Q: What does PBEsol on rescaled r2SCAN geometries give for brittle cleavage along a (111) sheet of Zn solutes occupying Al lattice sites in Al (aluminum) (Fm-3m) (zinc sheet concentration 3.63/nm², equivalent to 1 in every 4 primitive planar cells, neutral supercell, split at an interlayer distance of 2.30 Å) (remark: not checked against measurements)?
A: The change in the rigid work of separation per Zn atom (from the pure crystal's) is -0.07 eV, the peak traction (in rigid separation, estimated at r2SCAN's peak opening) is 12.2 GPa and the relative change in the peak traction (from the pure crystal's, estimated at r2SCAN's peak opening) is 0.2 %.